{"compound": "Ag₂InGaSe₄", "space_group": "I-4, no. 82", "method": "GGA-PBE", "theoretical density [g cm⁻³]": 5.442, "nearest-neighbor distance averaged over all atoms [Å]": 2.537, "lattice parameter a [Å]": 6.115, "unit-cell edge length c [Å]": 11.69, "mean Ga–neighbor distance (4 nearest neighbors) [Å]": 2.462, "mean In–neighbor distance (4 nearest neighbors) [Å]": 2.644}
{"compound": "zinc-blende SiGe", "space_group": "F-43m", "system": "(110) surface, 9.9 Å film, hydrogen-capped", "method": "DFT-LDA", "valence band maximum below the vacuum level [eV]": 4.31}
{"compound": "Mg3Zn5Te8", "space_group": "Pmm2", "system": "neutral Zn vacancy (site 1 of 3), 32-atom cell", "method": "GGA-PBEsol", "remark": "doubtful", "total magnetic moment per cell [μ_B]": 0.405, "highest spin magnetic moment among all atomic sites [μ_B]": 0.046}
{"compound": "Ag2CuAl", "space_group": "Cm", "system": "(010) surface, 7.4 Å film", "method": "DFT-LDA", "DOS within ~0.2 eV of EF [states/eV per atom]": 0.358}
{"compound": "ordered Ga₀.₅Al₀.₅P", "space_group": "R3m, no. 160", "system": "tin replacing phosphorus (Sn_P) (next to 3 Al and 1 Ga), under +4.5% of biaxial strain in the (0001) plane ({111} on the underlying cubic axes), 1 in 14", "method": "HSE06 hybrid DFT", "calculated electronic gap between occupied and empty levels [eV]": 0.460, "total magnetic moment per cell [μ_B]": 0.981, "highest spin magnetic moment among all atomic sites [μ_B]": 0.309}
{"compound": "TiAg₃", "space_group": "Imm2, no. 44", "method": "PET-MAD-S 1.6 (machine-learned potential)", "remark": "doubtful: the cell and its end members may not have kept one structure", "mixing energy relative to Ti and Ag in the P63/mmc structure [meV/atom]": 140.1}
{"compound": "CoCuAl", "space_group": "F-43m, no. 216", "system": "lead replacing aluminum (Pb_Al), 1 in 8", "method": "GGA-PBE", "DOS within ~0.4 eV of EF [states/eV per atom]": 1.119, "spin polarisation in the vicinity of the Fermi level [%]": -47.09, "highest spin magnetic moment among all atomic sites [μ_B]": 0.816}
{"compound": "In₃Ga₂P₂As₃", "space_group": "R3m, no. 160", "method": "GGA-PBEsol", "calculated electronic gap between occupied and empty levels [eV]": 0.000}
{"compound": "Y₂AlSnSi₂", "space_group": "C2/m, no. 12", "method": "GGA-PBEsol", "lattice parameter a [Å]": 10.07, "cell length b [Å]": 4.151, "unit-cell edge length c [Å]": 5.894, "theoretical density [g cm⁻³]": 5.119, "nearest-neighbor distance averaged over all atoms [Å]": 2.771, "cell angle beta (conventional cell) [degrees]": 92.19}
{"compound": "Si₇Ge₃CSn₃", "space_group": "Cm, no. 8", "method": "GGA-PBE", "theoretical density [g cm⁻³]": 4.160, "nearest-neighbor distance averaged over all atoms [Å]": 2.310, "lattice parameter a [Å]": 17.42, "cell length b [Å]": 3.985, "unit-cell edge length c [Å]": 9.714, "cell angle beta (conventional cell) [degrees]": 112.1}
{"compound": "PbSb2O3S3", "space_group": "Cm", "method": "MACE-MPA-0 (machine-learned potential)", "mean atomic volume [Å3/atom]": 20.1}
{"compound": "WMoS₂Se₂", "space_group": "Pm, no. 6", "system": "ultrathin sheet, 1 layer", "method": "PBE+D3(BJ)", "remark": "doubtful", "conduction-band effective mass [m₀]": 0.69}